Calculated properties

At the PBEsol level, MgCuSiO₄ [No. 74] shows an electronic density of states near the Fermi level (within about 0.4 eV) of 0.413 states/eV per atom, a spin polarization P close to the Fermi level of -68.55 % and a largest local magnetic moment (spin contribution) of 0.582 μB.
At the HISS level, the (10-10) surface of HfPdNiAl [P-3m1] (10.8 Å film) (remark: doubtful: it includes the strain energy of another functional's geometry) shows a surface energy per unit area of 2.4 J m⁻².
At the HSE06 level, Ag at the Ta position (Ag(Ta)) in gamma-Ba₄Ta₂O₉ [No. 176] (1 out of 4) (remark: doubtful: it includes the strain energy of another functional's geometry) shows an energy of substitution of 13.9 eV.
According to BEEF-vdW, the MnPt₂Al₄ (0001) surface [No. 166] (13.5 Å thick film) has a vacuum work function of 4.6 eV.
According to SevenNet-0 (machine-learned potential), the Rb₃AuSn₄ (100) surface [No. 59] (10.6 Å thick film) has a surface energy per unit area of 0.1 J m⁻².
At the PBEsol level, Ta₂Ni₄AlGe₅ [No. 139] shows a heat of formation of -0.2 eV/atom.
At the HSE06 level, MnNiSe₂S₂ [No. 8] (remark: doubtful) shows a largest local magnetic moment (spin contribution) of 3.397 μB.
According to HSE06+D3(BJ), Mg at the Ta position (Mg(Ta)) (site 1 of 2) in 4Hb-tantalum disulfide (1 out of 12) has an energy of substitution of 0.9 eV.
At the r2SCAN level, the (110) surface of Nb5Mo4 [I4/mmm] (13.6 Å film) shows an electronic density of states near the Fermi level (within about 0.2 eV) of 0.813 states/eV per atom.
According to HSE06, the ordered Zr₀.₅Ti₀.₅C (112̄0) surface [No. 166] (6.4 Å thick film) has a calculated bandgap of 0.0 eV.
At the HSE06+SOC level, P at the Se position (P(Se)) (site 1 of 2) in NbSe₂Br₂ [No. 12] (1 out of 20) shows a calculated largest spacing between adjacent energy levels near the Fermi level of 1.187 eV, a calculated gap between the highest occupied and lowest unoccupied levels of 1.187 eV, a net spin magnetization integrated over the cell of 0.998 μB, a largest local magnetic moment (spin contribution) of 0.377 μB and a magnitude of the largest atomic orbital magnetic moment of 0.000 μB.
According to r2SCAN, neutral Ga on the In site (Ga(In)) (site 1 of 2) in Sc₂In₃GaN₆ [No. 12] (36-atom cell, chemical potentials of the pure elements) has a ΔE_f of -0.4 eV.
At the MVS level, a neutral In vacancy (V(In)) (site 2 of 4) in ordered In₀.₆₂₅Al₀.₃₇₅N [No. 6] (supercell of 32 atoms) shows a net spin magnetization integrated over the cell of 3 μB and a largest local magnetic moment (spin contribution) of 0.559 μB.
At the r2SCAN+SOC level, rutile iridium oxide shows an electronic density of states near the Fermi level (within about 0.4 eV) of 0.435 states/eV per atom.
According to PBEsol, the (010) surface of Cd3S2Se [Fdd2] (12.5 Å film) has a VBM depth below vacuum of 5.9 eV.
At the PBEsol+D3(BJ) level, neutral interstitial Cu (Cuᵢ) in NaAlPH [No. 186] (supercell of 72 atoms) (remark: doubtful) shows a net spin magnetization integrated over the cell of 0.003 μB and a largest local magnetic moment (spin contribution) of 0.000 μB.
At the r2SCAN level, ZrMn₂B₂ [No. 139] shows a lattice parameter a of 3.445 Å, a unit-cell edge length c of 9.232 Å, a density of 6.749 g/cm^3, a mean nearest-neighbor separation of 2.154 Å and a minimum nearest-neighbour distance of 1.881 Å.
At the r2SCAN+rVV10 level, the Co₃Ga (100) surface [No. 139] (5.4 Å thick film) shows an electronic density of states near the Fermi level (within about 0.2 eV) of 0.620 states/eV per atom, a spin polarization P close to the Fermi level of -46.75 % and a largest local magnetic moment (spin contribution) of 1.919 μB.
According to MACE-MPA-0 (machine-learned potential), ScPd2AgGa2 [P-3m1] has an elastic stiffness constant C44 of 27.04 GPa, a Poisson's ratio ν_H in the Hill approximation of 0.364, a v_L (polycrystal) of 4.091 km s⁻¹, a transverse wave speed c_T in a polycrystalline solid of 1.893 km s⁻¹ and a Debye temperature from elastic constants of 248.8 K.
At the PET-MAD-S 1.6 (machine-learned potential) level, the (110) surface of Au3Cu [Pmmm] (8.1 Å film) shows a surface energy per unit area of 1.2 J m⁻².
At the GFN1-xTB (tight binding) level, Ti₃NiS₆ [No. 163] shows an electronic density of states near the Fermi level (within about 0.4 eV) of 1.987 states/eV per atom.
According to PBEsol+DMFT, Hf₄MoWPb₂ [No. 123] has a calculated bandgap of 0.0 eV.
According to rev-vdW-DF2, the BaPt₂Al₂ (100) surface [No. 129] (8.9 Å thick film) has a vacuum work function of 3.5 eV.
At the HISS level, Ti at the Ta position (Ti(Ta)) in LaLu₂TaO₇ [No. 63] (1 out of 4) shows a calculated largest spacing between adjacent energy levels near the Fermi level of 4.803 eV, a calculated gap between the highest occupied and lowest unoccupied levels of 0.264 eV, a net spin magnetization integrated over the cell of 1 μB and a largest local magnetic moment (spin contribution) of 0.219 μB.
At the PBEsol level, the Ti₃IrCo₂ (101̄0) surface [No. 164] (7.3 Å thick film) shows a vacuum work function of 4.1 eV.
At the HSE06 level, Fe at the Pd position (Fe(Pd)) (next to 4 Pd, 3 Zn and 4 Zr) in Zr₂Pd₄ZnAl [No. 164] (1 out of 16) shows an energy of substitution of 3.1 eV.
According to PBEsol, the V₄AuSiC₂ (112̄0) surface [No. 187] (7.3 Å thick film) has an electronic density of states near the Fermi level (within about 0.2 eV) of 0.893 states/eV per atom.
At the MS0 level, the ZrCo₂As₂ (100) surface [No. 129] (7.9 Å thick film) shows a net magnetic moment μ of 0.3 μB per atom.
According to LDA, the Ti₂TaCu₆ (112̄0) surface [No. 191] (10.9 Å thick film) (remark: doubtful: it includes the strain energy of another functional's geometry) has a surface energy per unit area of 3.0 J m⁻².
At the r2SCAN level, K₂LaBiSe₄ [No. 10] shows a G_H of 21.25 GPa, a polycrystalline Young's modulus (Hill) of 53.14 GPa, a Poisson's ratio ν_H in the Hill approximation of 0.250, a v_L (polycrystal) of 3.613 km s⁻¹, a transverse wave speed c_T in a polycrystalline solid of 2.085 km s⁻¹ and a Debye temperature from elastic constants of 218.2 K.
When Sb2Te3 (R-3m) is measured, the work function is 4.45 eV (bulk material). At the LDA level, the (100) face of antimony telluride (Sb₂Te₃) [No. 43] (9.9 Å thick film) shows a vacuum work function of 4.6 eV.
At the PBEsol+DMFT level, a film with its surfaces parallel to the (001) planes of MnBiSe₂Br (approximately 13 Å thick, with Sb on the outermost Bi sites) shows a maximum long-time d-shell magnetic moment in the paramagnetic phase of 4.799 μB and an instantaneous d-shell moment (maximum over sites) of 4.820 μB.